Relaxed structures from a DFT study of interstitial Si near the interface of Si4O5N2 on Si(001)

They can include metastable forms and reference structures, such as a clean host or a free molecule. Learned potentials proposed many of the starting structures, and made any amorphous part.

A periodic cell (H6N22O54Si155), relaxed in r2SCAN:
237
Lattice="11.5491 0 0 0 11.5491 0 -0.5436 -0.5228 28.8671" pbc="T T T"
O 10.89 7.321 0.184
O 0.379 11.339 0.279
O 3.296 11.317 0.313
Si 10.285 11.425 0.478
Si 2.181 3.546 0.61
Si 9.282 3.86 0.602
O 5.141 6.017 0.58
Si 4.561 7.527 0.639
Si 4.938 11.249 0.619
Si 5.202 3.283 0.817
Si 9.439 7.456 1.013
Si 2.26 7.576 1
Si 1.831 11.338 1.099
Si 9.548 1.786 1.805
O 5.549 8.064 1.82
Si 5.456 5.232 2.03
Si 1.769 5.508 1.99
Si 9.53 9.588 1.952
Si 5.48 1.452 2.12
Si 1.819 1.819 2.198
Si 9.336 5.528 2.249
Si 5.521 9.653 2.276
Si 1.803 9.41 2.359
Si 7.574 1.705 3.254
Si 11.345 1.843 3.396
Si 11.387 5.543 3.408
Si 7.356 5.601 3.429
Si 7.599 9.643 3.384
Si 3.622 5.541 3.482
Si 11.325 9.44 3.494
Si 3.679 1.711 3.601
Si 3.672 9.546 3.72
Si 7.484 3.632 4.724
Si 7.48 7.601 4.704
Si 7.571 -0.08 4.811
Si 11.37 3.686 4.841
Si 11.347 7.479 4.792
Si 11.359 11.428 4.764
Si 3.685 3.667 4.892
Si 3.682 7.491 4.852
Si 3.629 11.431 5.024
Si 9.408 3.674 6.146
Si 9.401 7.503 6.117
Si 5.628 3.646 6.196
Si 1.738 3.658 6.219
Si 1.726 7.508 6.17
Si 5.62 7.532 6.171
Si 1.662 11.41 6.236
Si 5.641 11.402 6.2
Si 9.475 11.414 6.173
Si 9.455 1.762 7.547
Si 5.639 5.597 7.533
Si 9.415 5.6 7.523
Si 1.709 9.448 7.518
Si 9.448 9.444 7.485
Si 5.605 9.456 7.532
Si 5.613 1.74 7.569
Si 1.722 1.754 7.594
Si 1.741 5.6 7.562
Si 3.677 1.724 8.906
Si 7.531 1.715 8.903
Si 11.364 1.745 8.938
Si 3.695 5.599 8.902
Si 7.527 5.589 8.927
Si 11.352 5.597 8.909
Si 7.538 9.444 8.872
Si 11.359 9.448 8.883
Si 3.646 9.465 8.86
Si 7.525 3.627 10.237
Si 3.663 7.561 10.241
Si 3.684 3.644 10.251
Si -0.173 3.658 10.276
Si -0.166 7.55 10.256
Si 7.533 7.544 10.253
Si 7.532 11.341 10.271
Si -0.168 11.35 10.287
Si 3.669 11.351 10.268
Si 9.452 -0.198 11.639
Si 1.768 3.622 11.627
Si 5.614 3.623 11.6
Si 9.432 3.589 11.584
Si 1.754 7.515 11.645
Si 5.592 7.618 11.593
Si 9.464 7.564 11.6
Si 5.594 11.329 11.628
Si 1.771 -0.206 11.662
Si 5.572 5.636 12.807
Si 9.489 5.56 12.795
Si 1.746 1.711 13.042
Si 5.603 1.685 12.983
Si 9.452 1.703 13.022
Si 1.757 5.543 12.963
Si 9.452 9.459 13.034
Si 1.81 9.428 13.051
Si 5.621 9.479 13.104
Si 7.547 5.744 14.018
Si -0.235 5.42 14.229
Si 3.743 5.566 14.263
Si -0.154 9.396 14.348
Si -0.192 1.624 14.421
Si 3.708 1.678 14.374
Si 7.509 1.693 14.373
Si 3.711 9.4 14.517
Si 7.575 9.601 14.5
Si 7.397 3.838 15.277
Si -0.03 7.383 15.516
Si 7.566 7.524 15.581
Si 3.729 3.643 15.66
Si 3.703 -0.173 15.837
Si -0.248 3.543 15.773
Si 3.809 7.382 15.809
Si -0.157 11.239 15.827
Si 7.632 -0.04 16.057
Si 1.838 6.428 16.641
Si 9.556 7.051 16.724
Si 9.126 3.862 16.758
Si 5.673 4.391 16.772
Si 1.814 4.075 16.916
Si 5.819 6.74 16.917
Si 1.729 0.089 17.12
H 1.764 1.595 17.092
Si 5.572 -0.057 17.293
N 9.358 5.45 17.447
Si 9.71 -0.037 17.477
O 8.354 2.767 17.781
Si 0.355 8.302 17.96
O 1.305 6.894 18.125
O 5.304 10.096 18.182
O 6.081 3.931 18.333
N 5.681 1.331 18.414
O 10.285 1.138 18.515
O 2.03 3.704 18.513
O 6.305 6.925 18.484
N 10.065 7.687 18.464
O 9.489 10.248 18.493
Si 6.941 2.575 18.588
Si 9.797 5.993 18.981
Si 1.836 0.043 19.513
O 3.186 8.791 19.468
Si 9.412 8.988 19.495
Si 4.335 9.951 19.504
N 3.569 -0.042 19.612
O 11.16 5.384 19.551
Si 4.572 1.351 19.786
Si 7.149 7.025 19.863
Si 1.577 8.604 19.88
Si 10.864 1.435 20.025
N 1.043 1.597 19.998
Si 1.972 3.113 20.027
N 7.81 8.635 19.967
O 7.447 2.284 20.087
N 8.545 5.959 20.113
N 1.239 10.252 20.468
N 3.527 2.566 20.564
O 5.355 9.618 20.73
O 7.513 -0.343 20.77
O 1.307 7.206 20.823
O 10.347 9.18 20.847
O 10.5 0.161 20.947
O 10.151 2.639 20.856
Si 0.492 5.753 20.878
H 6.161 6.795 20.915
O 1.429 4.38 20.983
Si 6.957 9.706 21.01
Si 7.072 1.163 21.22
N 5.395 1.178 21.345
Si -0.204 10.406 21.357
Si 9.035 5.654 21.747
H 2.918 0.568 22.085
Si 3.908 1.648 22.069
N 10.759 5.878 22.068
Si 9.273 2.694 22.249
O 8.61 4.17 22.242
O 8.049 1.628 22.42
O 8.087 6.7 22.543
O 7.263 9.245 22.545
O 0.226 10.587 22.904
Si 7.204 7.812 23.305
O 5.619 7.418 23.366
O 10.213 2.425 23.536
O 3.975 2.077 23.644
H 1.242 4.721 23.785
Si 10.967 6.183 23.751
O 10.829 7.768 24.111
H 7.07 4.411 24.33
N 0.862 5.474 24.343
O 3.209 8.118 24.342
Si 0.937 11.01 24.32
O 2.474 0.002 24.37
O 9.639 5.562 24.466
Si 4.685 7.522 24.686
O 0.091 0.694 24.927
Si 3.573 1.083 24.91
N 7.827 7.771 24.904
Si 10.425 1.748 24.994
N 7.101 4.98 25.165
N 0.868 9.543 25.189
Si 8.378 6.111 25.323
O 4.883 0.282 25.426
O 4.582 6.038 25.374
Si 10.898 8.797 25.369
O 9.776 9.958 25.415
O 9.128 0.957 25.561
Si 2.19 8.549 25.555
N 5.369 8.624 25.816
O 10.775 2.934 26.017
Si 1.349 5.591 25.995
Si 7.048 8.846 26.023
N 7.249 10.567 26.007
O 3.02 2.006 26.115
Si 5.725 5.164 26.163
O 1.789 7.128 26.224
Si 8.87 11.05 26.221
O 2.485 4.525 26.432
Si 5.912 -0.07 26.649
O 2.969 9.419 26.657
N 5.101 3.691 26.792
O 10.848 7.976 26.757
N 8.864 6.182 26.948
Si 3.404 3.319 27.016
N 0.007 5.317 27.042
Si 4.455 9.108 27.173
O 6.473 1.307 27.29
Si -0.427 3.691 27.389
O 6.284 6.054 27.414
Si 10.446 6.56 27.446
O 7.447 8.401 27.542
O 9.21 -0.497 27.813
Si 6.09 2.767 27.917
Si 7.613 6.817 27.949
N 5.104 10.541 27.884
O 0.736 2.846 28.122
O 4.359 7.886 28.208
O 7.476 3.435 28.425
O 9.957 3.704 28.481
H 1.2 7.314 28.515
N 3.194 2.982 28.722

A periodic cell (H6N22O54Si155, charge +1, net moment 1 μB), relaxed in r2SCAN:
237
Lattice="11.5491 0 0 0 11.5491 0 -0.5436 -0.5228 28.8671" pbc="T T T"
O 10.934 7.305 0.181
O 0.398 11.332 0.303
O 3.311 11.313 0.326
Si 10.304 11.415 0.492
Si 2.214 3.545 0.63
Si 9.315 3.846 0.569
O 5.162 6.015 0.585
Si 4.578 7.523 0.645
Si 4.954 11.249 0.624
Si 5.222 3.278 0.816
Si 9.481 7.437 1.01
Si 2.276 7.57 0.998
Si 1.85 11.334 1.113
Si 9.556 1.781 1.804
O 5.546 8.058 1.843
Si 5.475 5.228 2.031
Si 1.79 5.507 2.004
Si 9.541 9.572 1.952
Si 5.486 1.451 2.132
Si 1.833 1.816 2.215
Si 9.375 5.506 2.235
Si 5.525 9.649 2.288
Si 1.812 9.398 2.366
Si 7.579 1.7 3.255
Si 11.348 1.839 3.396
Si 11.403 5.533 3.415
Si 7.383 5.588 3.413
Si 7.607 9.631 3.382
Si 3.639 5.534 3.491
Si 11.329 9.432 3.496
Si 3.686 1.705 3.617
Si 3.673 9.54 3.733
Si 7.477 3.627 4.721
Si 7.48 7.589 4.696
Si 11.363 3.679 4.846
Si 11.342 7.473 4.795
Si 11.349 11.422 4.764
Si 7.564 11.459 4.807
Si 3.677 3.663 4.906
Si 3.676 7.483 4.864
Si 3.618 11.424 5.039
Si 9.394 3.669 6.14
Si 9.39 7.496 6.115
Si 5.622 3.639 6.201
Si 1.722 3.651 6.227
Si 1.711 7.502 6.176
Si 5.617 7.521 6.169
Si 1.641 11.406 6.241
Si 5.634 11.394 6.204
Si 9.459 11.403 6.168
Si 9.423 1.754 7.533
Si 5.618 5.591 7.537
Si 9.391 5.593 7.52
Si 1.675 9.444 7.522
Si 5.583 9.446 7.53
Si 9.419 9.437 7.484
Si 1.685 1.748 7.602
Si 5.594 1.73 7.575
Si 1.71 5.594 7.567
Si 3.645 1.71 8.898
Si 7.515 1.707 8.908
Si 11.31 1.737 8.933
Si 3.665 5.59 8.898
Si 7.505 5.585 8.929
Si 11.315 5.586 8.914
Si 7.508 9.439 8.875
Si 11.317 9.444 8.888
Si 3.614 9.458 8.85
Si 3.642 3.63 10.236
Si 7.497 3.624 10.237
Si 3.616 7.555 10.227
Si 11.306 3.644 10.277
Si 7.496 7.539 10.256
Si 11.324 7.543 10.255
Si 3.619 11.341 10.262
Si 7.495 11.332 10.277
Si 11.307 11.352 10.288
Si 1.7 -0.209 11.639
Si 1.711 3.573 11.591
Si 5.574 3.605 11.578
Si 9.376 3.603 11.626
Si 1.7 7.502 11.627
Si 5.539 7.61 11.577
Si 9.413 7.569 11.624
Si 5.544 11.336 11.614
Si 9.393 -0.209 11.678
Si 5.514 5.616 12.765
Si 1.656 5.499 12.893
Si 9.386 5.587 12.85
Si 1.704 1.687 13.046
Si 5.551 1.686 12.982
Si 1.715 9.43 13.016
Si 9.36 1.705 13.052
Si 9.39 9.444 13.092
Si 5.587 9.484 13.067
Si 7.417 5.786 14.068
Si 11.257 5.395 14.241
Si 3.631 5.459 14.169
Si -0.252 1.615 14.395
Si 3.672 1.657 14.392
Si 7.412 1.71 14.424
Si -0.192 9.381 14.411
Si 3.634 9.461 14.414
Si 7.488 9.592 14.538
Si 7.242 3.878 15.31
Si 3.632 7.37 15.472
Si -0.234 7.332 15.555
Si 3.627 3.633 15.681
Si 7.339 7.542 15.659
Si -0.206 -0.276 15.829
Si 11.156 3.508 15.764
Si 3.719 -0.205 15.862
Si 7.572 -0.051 16.1
Si 1.672 6.322 16.435
Si 8.995 3.867 16.756
Si 5.519 4.445 16.837
Si 9.36 7.084 16.811
Si 1.652 3.999 16.891
Si 1.732 0.142 17.049
H 1.722 1.644 16.957
Si 5.589 6.806 17.17
Si 5.549 -0.129 17.417
N 9.248 5.422 17.44
Si 9.667 -0.026 17.497
O 8.258 2.742 17.764
Si 3.27 7.089 17.907
O 2.214 8.372 18.255
O 5.975 3.921 18.354
N 9.754 7.65 18.427
O 5.293 10.075 18.399
O 10.238 1.144 18.535
N 5.637 1.32 18.453
O 1.951 3.676 18.476
O 6.537 6.902 18.511
O 9.48 10.252 18.484
Si 6.872 2.589 18.613
Si 9.697 6.015 18.965
Si 1.842 0.029 19.401
O 11.139 5.462 19.438
Si 9.398 8.961 19.451
N 3.548 -0.036 19.708
Si 4.539 1.384 19.825
Si 4.463 10.042 19.842
Si 1.943 8.572 19.863
Si 10.852 1.38 20.045
N 1.032 1.555 19.962
Si 1.93 3.093 20.003
Si 7.199 7.099 19.97
O 7.4 2.368 20.113
N 7.821 8.721 20.082
N 1.161 10.104 20.098
N 8.532 5.958 20.185
O 3.503 8.804 20.286
O 1.314 7.197 20.545
N 3.49 2.602 20.568
Si 0.462 5.766 20.777
O 10.384 9.078 20.786
O 7.665 -0.204 20.872
O 10.585 0.068 20.944
O 10.129 2.568 20.886
O 1.377 4.387 20.913
H 6.146 6.891 20.965
O 5.541 9.923 21.024
Si 7.143 9.841 21.177
Si -0.126 10.272 21.225
Si 7.066 1.26 21.272
N 5.38 1.243 21.366
Si 9.077 5.697 21.779
N 10.814 5.921 22.035
H 2.881 0.641 22.112
Si 3.89 1.701 22.099
Si 9.279 2.727 22.288
O 8.68 4.22 22.288
O 7.987 1.76 22.499
O 8.16 6.762 22.582
O 7.48 9.347 22.693
O 0.517 10.432 22.712
O 5.714 7.522 23.373
Si 7.31 7.88 23.366
O 10.237 2.445 23.546
O 3.984 2.103 23.677
Si 11.021 6.198 23.732
H 1.304 4.748 23.754
O 10.853 7.78 24.081
Si 1.032 10.932 24.198
H 7.132 4.395 24.33
N 0.912 5.487 24.323
O 3.27 8.118 24.339
O 2.548 -0.034 24.362
O 9.701 5.572 24.466
O 0.1 0.597 24.701
Si 4.756 7.546 24.682
Si 3.612 1.069 24.925
Si 10.505 1.699 24.953
N 7.888 7.765 24.968
N 0.916 9.515 25.144
N 7.16 4.961 25.167
O 4.655 6.043 25.333
Si 8.431 6.096 25.334
O 4.939 0.289 25.43
Si 10.942 8.785 25.359
O 9.825 9.946 25.434
Si 2.237 8.529 25.544
O 9.214 0.947 25.583
N 5.415 8.627 25.845
O 10.968 2.843 25.982
Si 1.388 5.577 25.981
N 7.297 10.562 26.037
O 3.05 1.971 26.144
Si 5.77 5.157 26.148
Si 7.094 8.842 26.073
O 1.845 7.108 26.223
Si 8.922 11.042 26.234
O 2.52 4.503 26.409
Si 5.955 -0.071 26.662
O 10.902 7.941 26.735
O 2.996 9.407 26.657
N 5.128 3.688 26.787
Si 3.434 3.306 27.014
N 0.042 5.284 27.025
N 8.905 6.156 26.963
Si 4.481 9.109 27.183
O 6.517 1.307 27.307
Si -0.373 3.647 27.357
O 6.317 6.046 27.406
Si 10.489 6.534 27.441
O 7.483 8.388 27.59
O 9.246 -0.505 27.828
Si 6.11 2.767 27.916
N 5.125 10.547 27.894
Si 7.649 6.793 27.956
O 0.76 2.831 28.162
O 4.386 7.894 28.228
O 9.948 3.628 28.38
O 7.471 3.459 28.45
H 1.22 7.304 28.511
N 3.217 2.988 28.728

A periodic cell (H6N22O54Si155, charge +1, net moment 1 μB), relaxed in r2SCAN:
237
Lattice="11.5491 0 0 0 11.5491 0 -0.5436 -0.5228 28.8671" pbc="T T T"
O 10.914 7.298 0.165
O 3.309 11.328 0.326
O 0.4 11.352 0.299
Si 10.306 11.421 0.493
Si 2.197 3.56 0.649
Si 9.296 3.848 0.575
O 5.157 6.029 0.592
Si 4.95 11.255 0.631
Si 4.573 7.537 0.657
Si 5.203 3.289 0.826
Si 9.469 7.449 1.004
Si 2.272 7.593 1.008
Si 1.849 11.354 1.118
Si 9.562 1.79 1.806
O 5.546 8.072 1.851
Si 5.474 5.24 2.036
Si 1.788 5.529 2.007
Si 9.553 9.583 1.953
Si 5.489 1.461 2.135
Si 1.84 1.829 2.229
Si 9.374 5.52 2.23
Si 5.534 9.665 2.29
Si 1.821 9.426 2.376
Si 7.587 1.723 3.258
Si 11.354 1.861 3.404
Si 7.388 5.611 3.414
Si 11.405 5.561 3.414
Si 7.62 9.657 3.384
Si 3.643 5.564 3.492
Si 11.339 9.459 3.505
Si 3.699 1.727 3.627
Si 3.689 9.572 3.741
Si 7.499 3.655 4.723
Si 7.5 7.614 4.696
Si 7.587 -0.062 4.813
Si 11.381 3.708 4.845
Si 11.358 7.498 4.796
Si 11.366 11.451 4.775
Si 3.696 3.694 4.902
Si 3.697 7.513 4.862
Si 3.646 11.453 5.055
Si 9.419 3.708 6.146
Si 9.413 7.529 6.119
Si 1.667 -0.109 6.249
Si 9.481 -0.104 6.186
Si 1.745 3.689 6.224
Si 5.643 3.683 6.196
Si 1.734 7.534 6.173
Si 5.641 7.556 6.168
Si 5.668 11.432 6.222
Si 5.653 5.631 7.539
Si 9.425 5.632 7.528
Si 1.709 9.472 7.521
Si 5.625 9.474 7.538
Si 9.454 9.471 7.489
Si 1.724 1.792 7.601
Si 5.631 1.789 7.578
Si 9.461 1.806 7.552
Si 1.746 5.632 7.568
Si 3.652 9.496 8.847
Si 3.684 1.767 8.9
Si 7.546 1.793 8.921
Si 11.364 1.792 8.947
Si 3.703 5.638 8.9
Si 7.54 5.633 8.935
Si 11.357 5.636 8.917
Si 7.554 9.465 8.886
Si 11.358 9.481 8.892
Si 3.662 -0.161 10.243
Si 7.52 -0.155 10.233
Si 3.697 3.686 10.248
Si 3.674 7.601 10.236
Si -0.179 -0.156 10.283
Si -0.171 3.706 10.292
Si 7.542 3.707 10.286
Si -0.169 7.585 10.27
Si 7.55 7.565 10.286
Si 1.767 -0.161 11.644
Si 5.589 -0.172 11.583
Si 9.419 -0.141 11.605
Si 1.781 3.666 11.62
Si 5.607 3.691 11.623
Si 9.461 3.673 11.647
Si 1.762 7.571 11.636
Si 5.59 7.654 11.598
Si 9.484 7.592 11.654
Si 5.597 1.72 12.946
Si 1.802 5.598 12.946
Si 9.513 5.62 12.94
Si 5.542 5.698 12.854
Si 9.401 1.74 13.011
Si 1.76 1.755 13.028
Si 1.817 9.483 13.042
Si 9.389 9.537 13.013
Si 5.636 9.546 13.056
Si 7.507 5.787 14.073
Si -0.216 1.646 14.346
Si -0.086 5.454 14.326
Si 3.695 5.663 14.334
Si -0.199 9.527 14.265
Si 3.726 1.744 14.352
Si 7.462 1.705 14.375
Si 3.747 9.498 14.464
Si 7.536 9.637 14.511
Si 7.271 3.846 15.259
Si -0.261 7.532 15.476
Si 7.473 7.567 15.606
Si 3.752 3.695 15.661
Si -0.204 -0.235 15.812
Si 3.741 -0.107 15.815
Si 3.799 7.543 15.818
Si 11.167 3.45 15.858
Si 7.601 -0.018 16.074
Si 8.945 3.838 16.765
Si 5.632 4.449 16.83
Si 0.483 5.509 16.835
Si 9.403 7.082 16.799
Si 1.681 7.473 16.759
Si 1.819 3.599 16.926
Si 1.742 0.107 17.04
H 1.699 1.657 16.964
Si 5.757 6.798 16.989
Si 5.56 -0.05 17.343
N 9.098 5.421 17.416
Si 9.66 -0.055 17.491
O 8.248 2.713 17.794
O 1.343 8.318 18.115
O 5.323 10.097 18.225
O 6.019 3.943 18.37
N 9.739 7.592 18.437
O 10.232 1.102 18.543
N 5.62 1.328 18.47
O 2.116 3.491 18.529
O 6.224 6.987 18.547
O 9.481 10.198 18.452
Si 6.861 2.579 18.648
Si 9.59 5.961 18.956
Si 1.823 -0.041 19.416
Si 9.372 8.916 19.44
O 10.991 5.328 19.479
N 3.539 -0.111 19.641
O 3.385 8.663 19.623
Si 4.406 9.93 19.585
Si 1.76 8.466 19.674
Si 4.527 1.299 19.85
Si 7.084 7.072 19.93
N 1.013 1.47 19.993
N 7.781 8.663 20.027
Si 10.83 1.318 20.061
O 7.374 2.324 20.148
Si 1.932 2.987 20.069
N 1.164 10.045 20.14
N 8.405 5.908 20.152
O 1.261 7.09 20.472
N 3.474 2.492 20.649
O 7.558 -0.3 20.812
Si 0.384 5.683 20.763
O 10.359 9.027 20.774
O 5.406 9.708 20.831
O 10.537 0 20.939
O 10.119 2.513 20.896
O 1.317 4.307 20.887
H 6.085 6.878 20.978
Si 7.011 9.75 21.09
Si -0.151 10.218 21.237
Si 7.044 1.176 21.273
N 5.365 1.126 21.39
Si 8.99 5.648 21.751
N 10.739 5.88 22.018
H 2.92 0.472 22.141
Si 3.882 1.577 22.137
Si 9.248 2.676 22.285
O 8.616 4.158 22.251
O 7.999 1.648 22.485
O 8.089 6.713 22.566
O 7.32 9.285 22.621
O 0.475 10.405 22.725
Si 7.225 7.831 23.341
O 5.638 7.446 23.377
O 10.198 2.443 23.558
O 3.942 2.042 23.691
Si 10.961 6.175 23.716
H 1.213 4.693 23.762
O 10.808 7.76 24.06
Si 0.993 10.907 24.211
H 7.069 4.389 24.332
N 0.86 5.47 24.306
O 3.224 8.106 24.345
O 2.508 -0.07 24.399
O 9.643 5.551 24.449
O 0.066 0.582 24.692
Si 4.702 7.522 24.699
N 7.838 7.757 24.936
Si 3.574 1.031 24.958
Si 10.477 1.686 24.96
N 7.106 4.959 25.165
N 0.873 9.49 25.15
Si 8.383 6.089 25.324
Si 10.899 8.761 25.344
O 4.912 0.262 25.441
O 4.596 6.033 25.373
O 9.788 9.929 25.42
O 9.189 0.934 25.59
Si 2.196 8.511 25.557
N 5.378 8.623 25.834
O 10.958 2.82 25.989
Si 1.349 5.555 25.966
N 7.272 10.555 26.032
Si 7.058 8.835 26.052
O 3.024 1.944 26.17
Si 5.729 5.149 26.165
O 1.807 7.082 26.217
Si 8.898 11.025 26.237
O 2.475 4.47 26.387
Si 5.936 -0.079 26.669
O 10.866 7.917 26.716
O 2.959 9.386 26.67
N 5.096 3.676 26.792
N 8.868 6.149 26.948
Si 3.402 3.295 27.022
N 0.01 5.266 27.016
Si 4.455 9.107 27.185
O 6.494 1.303 27.308
Si -0.395 3.631 27.364
O 6.29 6.038 27.415
Si 10.456 6.514 27.428
O 7.457 8.382 27.566
O 9.236 11.024 27.827
Si 6.085 2.76 27.925
N 5.106 10.541 27.895
Si 7.624 6.792 27.952
O 0.734 2.83 28.187
O 4.381 7.894 28.231
O 9.912 3.623 28.364
O 7.445 3.452 28.463
H 1.207 7.326 28.523
N 3.196 3 28.738

A periodic cell (H6N22O54Si155, charge +1, net moment 1 μB), relaxed in r2SCAN:
237
Lattice="11.5491 0 0 0 11.5491 0 -0.5436 -0.5228 28.8671" pbc="T T T"
O 10.892 7.323 0.183
O 0.384 11.345 0.285
O 3.3 11.324 0.317
Si 10.291 11.428 0.484
Si 2.185 3.553 0.619
Si 9.283 3.864 0.6
O 5.146 6.024 0.583
Si 4.566 7.535 0.643
Si 4.942 11.256 0.622
Si 5.202 3.289 0.819
Si 9.442 7.461 1.014
Si 2.265 7.584 1.004
Si 1.836 11.346 1.104
Si 9.552 1.792 1.806
O 5.552 8.072 1.826
Si 5.46 5.238 2.031
Si 1.774 5.516 1.995
Si 9.535 9.594 1.956
Si 5.484 1.459 2.125
Si 1.825 1.825 2.206
Si 9.344 5.532 2.248
Si 5.526 9.661 2.279
Si 1.809 9.418 2.365
Si 7.578 1.714 3.257
Si 11.349 1.851 3.398
Si 7.363 5.607 3.429
Si 11.392 5.551 3.411
Si 7.604 9.652 3.386
Si 3.628 5.55 3.485
Si 11.33 9.448 3.498
Si 3.686 1.719 3.607
Si 3.679 9.557 3.726
Si 7.489 3.64 4.726
Si 7.486 7.609 4.702
Si 7.576 -0.071 4.814
Si 11.375 3.695 4.844
Si 11.352 7.487 4.793
Si 11.363 11.438 4.767
Si 3.691 3.676 4.896
Si 3.689 7.5 4.854
Si 3.636 11.442 5.032
Si 9.412 3.684 6.147
Si 9.406 7.512 6.116
Si 1.743 3.668 6.221
Si 5.635 3.657 6.2
Si 1.731 7.518 6.17
Si 5.627 7.542 6.172
Si 1.666 11.421 6.239
Si 5.649 11.416 6.21
Si 9.479 11.424 6.175
Si 9.46 1.773 7.549
Si 5.646 5.609 7.536
Si 9.42 5.611 7.522
Si 1.714 9.457 7.516
Si 5.611 9.464 7.534
Si 9.453 9.454 7.484
Si 1.727 1.765 7.598
Si 5.622 1.755 7.582
Si 1.746 5.611 7.562
Si 3.68 1.737 8.913
Si 7.544 1.732 8.917
Si 11.368 1.757 8.94
Si 3.7 5.611 8.902
Si 7.535 5.603 8.929
Si 11.356 5.609 8.907
Si 3.65 9.473 8.858
Si 7.545 9.454 8.873
Si 11.364 9.458 8.881
Si 3.668 7.571 10.242
Si -0.169 3.674 10.275
Si 3.689 3.661 10.256
Si 7.537 3.65 10.25
Si -0.162 7.561 10.254
Si 7.54 7.556 10.256
Si 7.537 11.348 10.274
Si -0.165 11.359 10.284
Si 3.673 11.358 10.267
Si 9.459 -0.19 11.641
Si 1.768 3.638 11.627
Si 5.621 3.635 11.604
Si 9.449 3.614 11.601
Si 1.756 7.529 11.644
Si 5.596 7.628 11.591
Si 9.473 7.58 11.602
Si 5.596 11.334 11.625
Si 1.772 -0.197 11.658
Si 5.576 5.65 12.808
Si 9.501 5.592 12.822
Si 1.755 1.723 13.031
Si 5.608 1.691 12.976
Si 9.448 1.714 13.018
Si 1.767 5.562 12.971
Si 9.451 9.468 13.043
Si 1.817 9.438 13.052
Si 5.626 9.485 13.102
Si 7.547 5.75 14.028
Si -0.215 5.414 14.261
Si 3.751 5.577 14.269
Si -0.188 1.647 14.396
Si 3.713 1.686 14.361
Si 7.509 1.691 14.37
Si -0.148 9.43 14.354
Si 3.715 9.415 14.513
Si 7.575 9.611 14.505
Si 7.383 3.833 15.27
Si -0.035 7.421 15.549
Si 7.544 7.535 15.585
Si 3.736 3.644 15.655
Si -0.169 -0.264 15.812
Si 3.709 -0.158 15.825
Si -0.262 3.535 15.788
Si 3.808 7.401 15.814
Si 7.629 -0.039 16.061
Si 1.858 6.393 16.64
Si 9.518 7.021 16.727
Si 9.102 3.836 16.754
Si 5.67 4.388 16.778
Si 1.806 4.03 16.907
Si 5.808 6.734 16.933
Si 1.733 0.099 17.096
H 1.739 1.604 17.084
Si 5.568 -0.052 17.288
N 9.333 5.427 17.444
Si 9.701 -0.042 17.474
O 8.341 2.748 17.782
Si 0.31 8.091 17.987
O 1.309 6.75 18.165
O 5.301 10.09 18.16
O 6.079 3.927 18.335
N 5.67 1.325 18.415
O 10.265 1.12 18.525
O 2.025 3.696 18.507
O 6.288 6.919 18.497
N 10.071 7.639 18.476
O 9.544 10.197 18.453
Si 6.929 2.566 18.596
Si 9.759 5.94 18.993
O 3.189 8.77 19.423
Si 1.832 0.039 19.483
Si 9.414 8.973 19.495
Si 4.338 9.942 19.483
N 3.561 -0.058 19.602
O 11.123 5.336 19.558
Si 4.563 1.337 19.789
Si 7.133 7.021 19.876
Si 1.599 8.596 19.851
Si 10.854 1.417 20.033
N 1.035 1.582 19.986
Si 1.967 3.102 20.025
N 7.811 8.629 19.951
O 7.435 2.281 20.093
N 8.517 5.942 20.121
N 1.216 10.219 20.395
N 3.518 2.552 20.561
O 7.506 -0.348 20.749
O 5.353 9.6 20.706
O 1.264 7.213 20.768
O 10.358 9.15 20.835
O 10.502 0.132 20.945
O 10.142 2.618 20.863
Si 0.467 5.733 20.873
H 6.144 6.814 20.929
O 1.424 4.377 20.971
Si 6.954 9.701 21.001
Si 7.063 1.153 21.222
N 5.384 1.159 21.343
Si -0.195 10.379 21.346
Si 9.022 5.648 21.763
H 2.907 0.558 22.082
Si 3.9 1.637 22.075
N 10.75 5.878 22.067
O 8.6 4.16 22.239
Si 9.262 2.684 22.257
O 8.042 1.613 22.42
O 8.076 6.707 22.535
O 7.261 9.244 22.532
O 0.289 10.559 22.87
Si 7.198 7.816 23.311
O 5.613 7.428 23.365
O 10.203 2.429 23.54
O 3.971 2.072 23.642
H 1.192 4.68 23.812
Si 10.964 6.188 23.756
O 10.827 7.773 24.105
H 7.068 4.404 24.339
N 0.86 5.478 24.339
O 3.208 8.123 24.342
Si 0.953 10.999 24.31
O 2.487 -0.005 24.372
O 9.627 5.565 24.452
Si 4.683 7.527 24.692
O 0.088 0.682 24.88
Si 3.577 1.081 24.918
N 7.826 7.776 24.903
Si 10.433 1.744 24.994
N 7.097 4.985 25.166
N 0.869 9.541 25.186
Si 8.373 6.113 25.325
O 4.893 0.289 25.426
O 4.58 6.044 25.376
Si 10.898 8.799 25.371
O 9.778 9.96 25.414
O 9.14 0.961 25.573
Si 2.191 8.549 25.558
N 5.369 8.631 25.817
O 10.814 2.926 26.008
Si 1.349 5.591 25.996
Si 7.048 8.852 26.027
N 7.253 10.572 26.01
O 3.02 2.004 26.118
Si 5.721 5.168 26.167
O 1.791 7.126 26.222
Si 8.875 11.05 26.229
O 2.481 4.52 26.426
Si 5.918 -0.064 26.654
O 2.967 9.421 26.66
N 5.099 3.694 26.794
O 10.851 7.972 26.753
N 8.864 6.185 26.947
Si 3.403 3.321 27.019
N 0.007 5.315 27.042
Si 4.456 9.115 27.177
O 6.48 1.314 27.293
Si -0.421 3.687 27.388
O 6.284 6.06 27.414
Si 10.447 6.559 27.447
O 7.45 8.404 27.543
O 9.215 -0.501 27.818
Si 6.089 2.772 27.92
N 5.105 10.549 27.886
Si 7.614 6.82 27.95
O 0.735 2.847 28.136
O 4.363 7.894 28.213
O 7.468 3.447 28.436
O 9.946 3.696 28.459
H 1.201 7.322 28.521
N 3.194 2.988 28.726
